Calculated properties

Calculations on Ta₃Ru₅B₂ [P4/mbm] (temperature: 1600) with PET-MAD corrected by r2SCAN, by classical dynamics yield a mean linear thermal expansion from 300 K to 1600 K in dynamics under a potential corrected by DFT of 7.8 10⁻⁶/K.